Within DFT (r2SCAN), AlYCs₂O₄ in Pca2₁, orthorhombic is found to have a total magnetic moment per atom of 0.00 μB per atom.